crystal; system; functional; remark; average ΔE of reaction over the coverage range from zero to the present coverage [eV]
initially clean Si(100)-p(2×2) with buckled dimers after adsorption of 10.2 I atoms per nm²; reaction 1/2 I2(g) → I(surface), 1.18 nm² supercell; (RPA+rSE)@PBEsol//r2SCAN+rVV10; "r2SCAN+rVV10 missed its lab check on metals; a rebuilt layer, which a real surface needn't reach"; -1.27